GGA-PBEsol predicts that a (11-20)-oriented surface of V2UO6 (P-31m) (thickness t = 7.4 Å) has a surface energy of 1.15 J m-2.
HSE gives a (010)-oriented surface of Cs2GeSeTe (P21/m) (thickness t = 8.8 Å) (remark: doubtful: it includes the strain energy of another functional's geometry) a surface energy of 0.10 J m-2.
PET-OMAD-S (machine-learned potential) predicts that a (110)-oriented surface of B2 PtSc (Pm-3m) (thickness t = 6.9 Å) has a surface energy of 1.25 J m-2.
BLYP gives a (100)-oriented surface of Ag2PdF5 (C2/c) (thickness t = 10.0 Å) (remark: doubtful: it includes the strain energy of another functional's geometry) a surface energy of 0.13 J m-2.
BEEF-vdW predicts that a (101)-oriented surface of Ag4RuY5 (P4/mmm) (thickness t = 10.3 Å) (remark: doubtful: it includes the strain energy of another functional's geometry) has a surface energy of 1.22 J m-2.
LDA gives a (100)-oriented surface of NaK2SbO4 (I-4) (thickness t = 9.2 Å) (remark: doubtful: it includes the strain energy of another functional's geometry) a surface energy of 0.46 J m-2.
HSE gives a (001)-oriented surface of PdIrHf2 (Cmcm) (thickness t = 8.6 Å) (remark: doubtful: it includes the strain energy of another functional's geometry) a surface energy of 1.89 J m-2.
PET-OMat-S (machine-learned potential) predicts that a (110)-oriented surface of Al2ZnTi3 (P4/mmm) (thickness t = 7.9 Å) has a surface energy of 1.58 J m-2.
HSE predicts that a (001)-oriented surface of Ag2K2GeS4 (Fddd) (thickness t = 15.5 Å) has a surface energy of 0.18 J m-2.
r2SCAN+SOC predicts that the (100) surface of BaZn2Si2 (I4/mmm) (4.4 Å film) has a surface energy of 0.84 J m-2.
r2SCAN+rVV10 predicts that a (110)-oriented surface of InNiPdY (F-43m) (thickness t = 7.0 Å) has a surface energy of 1.36 J m-2.
GGA-PBEsol gives a (100)-oriented surface of AuNb2 (P4/nmm) (thickness t = 8.4 Å) a surface energy of 2.32 J m-2.